Computed values

Compound & Space group & Case & Functional & Remark & Substitutional energy [eV] \\
\hline
intermetallic NbRhNi4 & F-43m, No. 216 & Fe_Rh, 1 in 4 & r²SCAN & doubtful: the cells may be in different spin or electronic states, so their differences needn't come from the stated change & 0.31 \\
cadmium mercury oxide Cd5HgO6 & C2/m, No. 12 & Zn_Cd (site 2 of 3), 1 in 15 & r²SCAN+SOC & doubtful: it includes the strain energy of another functional's geometry & -0.12 \\
intermetallic Pt2Al3 & P-3m1, No. 164 & In_Al (6-fold site), 1 in 27 & r²SCAN & doubtful & 1.45 \\
Ag2IrF6 & P-31m & Pb substituting for Ag, 1 in 6 & r²SCAN & - & -2.86 \\
sphalerite (ZnS) & - & Re_Zn, 1 in 16 & vdW-DF2 & doubtful & 4.36 \\
BaCuGe3 & I4mm & Sr substituting for Ba, 1 in 5 & r²SCAN & - & 0.14 \\
L12 Pt3Sn & Pm-3m & Cd substituting for Pt, 1 in 24 & r²SCAN+SOC & doubtful: it includes the strain energy of another functional's geometry & 0.52 \\
stannite Cu2CdSnS4 & I-42m & Mn substituting for Sn, 1 in 4 & MACE-MPA-0 (machine-learned potential) & - & -0.11 \\
Au4InSn5 & C2/m & Ag substituting for Au (next to 2 In and 4 Sn), 1 in 20 & GGA-PBEsol & - & 0.50 \\
antifluorite Mg2C & - & Nb_Mg, 1 in 32 & GGA-PBEsol & doubtful & 1.42 \\
Sn3PtSSe7 & P1 & Cl substituting for Se (site 7 of 7), 1 in 14 & r²SCAN+rVV10 & - & -0.59 \\
MnFe2Si & Fm-3m & In substituting for Mn, 1 in 8 & r²SCAN & doubtful & 1.80 \\
Ti2MnIr2NiAl2 & P-4m2, No. 115 & Au_Ir (site 1 of 2), 1 in 8 & HSE & - & 1.94 \\
K2HgGeSe4 & I-42m, No. 121 & S_Se, 1 in 16 & HSE & - & -0.02 \\
Rb2FeSe2O6 & R-3m, No. 166 & In_Fe, 1 in 4 & r²SCAN+rVV10 & doubtful: it includes the strain energy of another functional's geometry & 0.91 \\
geikielite (MgTiO3) & R-3 & Y substituting for Mg, 1 in 8 & SCAN+rVV10 & doubtful: it includes the strain energy of another functional's geometry & -0.64 \\
SrLaNiO4 & I4mm & Si substituting for Ni, 1 in 5 & r²SCAN & - & -5.47 \\
lead hafnium oxide PbHfO3 & P-1, No. 2 & F_O (next to 3 Hf), 1 in 18 & SevenNet-l3i5 (machine-learned potential) & - & 0.08 \\
lanthanum cobalt copper carbide LaCo3CuC & P6/mmm, No. 191 & P_C, 1 in 6 & HSE & - & -1.35 \\
intermetallic Mg4Au2Sn & R-3m, No. 166 & Pb_Sn, 1 in 4 & r²SCAN & - & 0.13 \\
B1 indium(III) arsenide & - & Br replacing As, sublattice concentration 1/16 & PET-OMat-S (machine-learned potential) & - & -1.39 \\
S & P3221, No. 154 & Ag_S, 1 in 54 & GGA-PBEsol & - & 0.88 \\
wolframite-type MgMoO4 & - & Bi_Mo, 1 in 4 & LDA & doubtful: it includes the strain energy of another functional's geometry & 7.14 \\
beta-BaZrF6 & - & Cl_F (3-fold site), 1 in 24 & GGA-PBEsol & - & 2.82 \\